Simulation summary

[transition-state theory on r2SCAN+rVV10] amorphous SiO2 with 4.1 OH per nm², reaction O-H* + SiCl4 → O-SiCl3* + HCl (first ligand exchange), 1.45 nm² cell (remark: this method missed its lab check on barriers; one patch of a glass that a learned potential made): log10 of the rate constant of crossing the barrier in s⁻¹ (from the adsorbed state, 300 °C) = 1.4, log10 of the rate constant of crossing the barrier in s⁻¹ (from the adsorbed state, 400 °C) = 2.8
[transition-state theory on RPBE//r2SCAN+rVV10] clean Si(001)-(2×1) surface with Ge as the topmost atomic layer, reaction Si (adatom) + Ge (top layer) → Si (top layer) + Ge (adatom) (an adatom's exchange into the top layer), 2.36 nm² surface cell (remark: not checked against measurements): log10 of the rate constant of crossing the barrier in s⁻¹ (400 °C) = 6.9, log10 of the rate constant of crossing the barrier in s⁻¹ (600 °C) = 8.3, log10 of the rate constant of crossing the barrier in s⁻¹ (800 °C) = 9.2, log10 of the rate constant of crossing the barrier in s⁻¹ (1000 °C) = 9.8
[transition-state theory on HSE06-D3(BJ)//r2SCAN+rVV10] Si(100)-(2×1), with one H on each dimer atom, reaction Si-H* + Si(nPr)Cl3 → Si-Si(nPr)Cl2* + HCl (ligand exchange on a hydrogen-ended surface), 1.18 nm² cell (remark: not checked against measurements; another reaction may be faster): log10 of the rate constant of crossing the barrier in s⁻¹ (from the adsorbed state, 300 °C) = -3.1, log10 of the rate constant of crossing the barrier in s⁻¹ (from the adsorbed state, 400 °C) = -0.8